Calculations on a complex of Hf-site La and a missing O atom (LaHf–VO) in zircon-type HfSiO4 (charge 0, spin 1/2, about Cs symmetry, nucleus: O with 1 Si at 1.61 Å and 2 Hf at 2.21 to 2.25 Å, 1.61 Å from the atom with the most spin) with DD-PBE0 on HSE06 geometries (remark: this charge is never the stable one) yield an isotropic hyperfine parameter a for ¹⁷O of -58.3 MHz, an anisotropic ¹⁷O hyperfine coupling constant b (A∥ = a + 2b) of -14.2 MHz, an oxygen-17 quadrupole coupling constant (QCC) of 3.64 MHz and a Voronoi atomic spin population ρ of 0.089 electrons.
Calculations on Hf-site Sc (ScHf) in polar orthorhombic HfO2 [Pca21, No. 29] (charge 0, spin 1/2, about C1 symmetry, nucleus: O with 3 Hf at 2.03 to 2.21 Å, 2.59 Å from the atom with the most spin) with HSE06 (remark: a lower, rearranged state exists; the electron may be partly the host's own) yield an isotropic hyperfine parameter a for ¹⁷O of -13.0 MHz, an anisotropic ¹⁷O hyperfine coupling constant b (A∥ = a + 2b) of -13.5 MHz, an oxygen-17 quadrupole coupling constant (QCC) of 2.10 MHz, an asymmetry parameter of the electric-field-gradient (EFG) tensor of 0.64, a Voronoi atomic spin population ρ of 0.077 electrons and a s-orbital spin population in the atom's PAW sphere of 0.002 electrons.
Calculations on a complex of O-site N and Zn-site Na (NO–NaZn) in ZnO (charge -1, spin 1/2, about C3v symmetry, nucleus: O with 4 Zn at 1.96 to 2.01 Å, 3.01 Å from the atom with the most spin, mean of 3 alike) with HSE06 yield an isotropic hyperfine parameter a for ¹⁷O of -12.5 MHz, an anisotropic ¹⁷O hyperfine coupling constant b (A∥ = a + 2b) of -4.26 MHz, an oxygen-17 quadrupole coupling constant (QCC) of 0.48 MHz, an asymmetry parameter of the electric-field-gradient (EFG) tensor of 0.10, a Voronoi atomic spin population ρ of 0.023 electrons and a s-orbital spin population in the atom's PAW sphere of 0.002 electrons.
Calculations on a Rh interstitial defect (Rh_i) in alpha-Al2O3 [R-3c, No. 167] (charge +2, spin 1/2, about Ci symmetry, nucleus: O with 4 Al at 1.90 to 2.10 Å and 1 Rh at 2.01 Å, 2.01 Å from the atom with the most spin, mean of 4 alike) with DD-PBE0 on HSE06 geometries yield an isotropic hyperfine parameter a for ¹⁷O of -10.2 MHz, an anisotropic ¹⁷O hyperfine coupling constant b (A∥ = a + 2b) of -2.75 MHz, an oxygen-17 quadrupole coupling constant (QCC) of -3.26 MHz and a Voronoi atomic spin population ρ of 0.009 electrons.
With DD-PBE0 on HSE06 geometries, we obtain for Ga-site Os (OsGa) in monoclinic Ga2O3 (charge +1, spin 1, on the Ga site with 6 O at a mean 2.00 Å, about Cs symmetry, nucleus: O with 3 Ga at 1.90 to 2.17 Å and 1 Os at 1.98 Å, 1.98 Å from the atom with the most spin) an isotropic hyperfine parameter a for ¹⁷O of -0.55 MHz, an anisotropic ¹⁷O hyperfine coupling constant b (A∥ = a + 2b) of 3.42 MHz, an oxygen-17 quadrupole coupling constant (QCC) of -2.55 MHz and a Voronoi atomic spin population ρ of 0.081 electrons.
Calculations on Ca on Zr's site next to interstitial H in monoclinic ZrO2 [P21/c] (charge 0, spin 1/2, about C1 symmetry, nucleus: O with 2 Zr at 2.09 to 2.14 Å, 1 O at 2.30 Å and 1 Ca at 2.50 Å, with the most spin) with PBEsol on HSE06 geometries (remark: this charge is never the stable one) yield an isotropic hyperfine parameter a for ¹⁷O of -31.4 MHz, an anisotropic ¹⁷O hyperfine coupling constant b (A∥ = a + 2b) of -75.8 MHz, an oxygen-17 quadrupole coupling constant (QCC) of -8.19 MHz and a Voronoi atomic spin population ρ of 0.508 electrons.
With HSE06, we obtain for a complex of Mg-site B and a missing O atom (BMg–VO) in MgO (charge 0, spin 1/2, about Cs symmetry, nucleus: O with 6 Mg at 2.09 to 2.18 Å, 4.55 Å from the atom with the most spin, mean of 2 alike) an isotropic hyperfine parameter a for ¹⁷O of -15.3 MHz, an anisotropic ¹⁷O hyperfine coupling constant b (A∥ = a + 2b) of -1.51 MHz, an oxygen-17 quadrupole coupling constant (QCC) of -0.52 MHz, an asymmetry parameter of the electric-field-gradient (EFG) tensor of 0.48, a Voronoi atomic spin population ρ of 0.012 electrons and a s-orbital spin population in the atom's PAW sphere of 0.002 electrons.
Calculations on Hf-site Cr (CrHf) in ordered Hf0.5Zr0.5O2 [Pc, No. 7] (polar orthorhombic phase, Hf and Zr in alternate (001) planes, charge -1, spin 3/2, about C1 symmetry, nucleus: O with 1 Cr at 2.05 Å, 1 Zr at 2.12 Å and 1 Hf at 2.13 Å, 2.05 Å from the atom with the most spin) with PBEsol on HSE06 geometries yield an isotropic hyperfine parameter a for ¹⁷O of 3.13 MHz, an anisotropic ¹⁷O hyperfine coupling constant b (A∥ = a + 2b) of 1.48 MHz and a Voronoi atomic spin population ρ of 0.023 electrons.
With r2SCAN on HSE06 geometries, we obtain for a complex of O-site N and O-site N (NO–NO) in cubic Y2O3 [Ia-3, No. 206] (charge +3, spin 1/2, about C1 symmetry, nucleus: O with 4 Y at 2.15 to 2.39 Å, 4.01 Å from the atom with the most spin) (remark: in a test radical the isotropic part was over 25% off the all-electron value) an isotropic hyperfine parameter a for ¹⁷O of -1.61 MHz and an anisotropic ¹⁷O hyperfine coupling constant b (A∥ = a + 2b) of -1.66 MHz.
With PBEsol on HSE06 geometries, we obtain for a complex of O-site C and a Li interstitial defect (C_O–Li_i) in α-quartz SiO2 [P3221, No. 154] (charge 0, spin 1/2, about C1 symmetry, nucleus: O with 2 Si at 1.61 to 1.62 Å, 2.8 Å from the atom with the most spin) an isotropic hyperfine parameter a for ¹⁷O of -2.04 MHz, an anisotropic ¹⁷O hyperfine coupling constant b (A∥ = a + 2b) of -5.87 MHz, an oxygen-17 quadrupole coupling constant (QCC) of -4.90 MHz and a Voronoi atomic spin population ρ of 0.034 electrons.
Calculations on Ag on In's site in bixbyite In2O3 [Ia-3] (charge +1, spin 1/2, on the In site with 6 O at a mean 2.18 Å, about Ci symmetry, nucleus: O with 3 In at 2.14 to 2.20 Å and 1 Ag at 2.24 Å, 2.24 Å from the atom with the most spin, mean of 2 alike) with r2SCAN on HSE06 geometries (remark: in a test radical the isotropic part was over 25% off the all-electron value) yield an isotropic hyperfine parameter a for ¹⁷O of -64.3 MHz and an anisotropic ¹⁷O hyperfine coupling constant b (A∥ = a + 2b) of -39.1 MHz.
Calculations on Sn-site Y (YSn) in rutile SnO2 (charge +1, spin 1, about C2v symmetry, nucleus: O with 2 Sn at 2.04 Å and 1 Y at 2.18 Å, 3.01 Å from the atom with the most spin, mean of 2 alike) with DD-PBE0 on HSE06 geometries yield an isotropic hyperfine parameter a for ¹⁷O of -2.50 MHz, an anisotropic ¹⁷O hyperfine coupling constant b (A∥ = a + 2b) of -1.93 MHz and a Voronoi atomic spin population ρ of 0.029 electrons.